BeZnPb2As4 (Ama2) by PET-MAD-S 1.6 (machine-learned potential) => formation energy -0.10 eV per atom
Mn16SnGe (C2/m), +3.6% uniaxial strain along [010], other dimensions held by DFT (r2SCAN) (remark: doubtful: the average over energy may be far from the value at the Fermi level itself, and can even change the other way) => density of states within about 0.4 eV of the Fermi energy 1.098 states/eV per atom
CdInGaGeN4 (I-4) by LAK => hole effective mass mh* harmonically averaged over directions 0.350 mₑ
BaSrCuAsO (Cm) by r2SCAN+D4 (remark: doubtful: a label or description may not fit the structure that was computed) => relative energy taking the Pm atomic ordering with 57% unlike-species pairs as zero 4.342 meV per atom
ordered Hf0.5Ti0.5TaO4 (P2/m), at 2.5 GPa by TASK => magnetization M 0.17 Bohr magnetons per atom
YMnCoGe2 (I-4m2) by DFT (LDA) => magnetization M 0.41 Bohr magnetons per atom
Zr5SnN8 (F-43m) by PET-OMAD-S (machine-learned potential) => average volume per atom 13.4 Å3/atom
Hf6NiGa2 (P-62m), -1% uniaxial strain along [0001] by DFT (r2SCAN) => computed E_gap 0.00 eV